Calculated properties

When Hf3Te2SeH3I3 in Cm is calculated with HSE06+D3, the computed band gap is 2.18 eV.

When Al3B3As4Sb2 in P3m1 is calculated with r²SCAN, the volume per atom is 20.0 Å^3/atom.